Simulation summary

Calculations on an isolated 1.12 nm thick (10-10) slab of hexagonal MoP (P-6m2, hexagonal) (thickness: 8 atomic layers, surfaces: nonequivalent, top termination: P, temperature: 300 K, current direction: [1-210]) with r²SCAN (remark: not checked against measurements) yield a G_ball/W of 8.01 G₀/nm, a Sharvin conductance per unit area of 0.553 ×10¹⁵ S/m², a Sharvin conductance per unit area relative to the bulk value of 0.923 and a σ/σ_bulk in the constant relaxation time approximation with τ = τ_bulk of 0.527. Calculations on an isolated 0.94 nm thick (110) slab of cubic Rh (Fm-3m, cubic) (at 300 K, for charge transport in the [1-10] direction in a slab of 7 atomic planes) with PBEsol + non-self-consistent spin-orbit coupling on rescaled r2SCAN geometries (remark: not checked against measurements; functionals differ widely on its moments) yield a ballistic electrical conductance per unit width with a rigid -0.2 eV shift of the Fermi level of 19.9 G₀/nm, a ballistic electrical conductance per unit width with a rigid -0.1 eV shift of the Fermi level of 20.9 G₀/nm, a ballistic electrical conductance per unit width with a rigid +0.1 eV shift of the Fermi level of 20.3 G₀/nm and a ballistic electrical conductance per unit width with a rigid +0.2 eV shift of the Fermi level of 19.8 G₀/nm.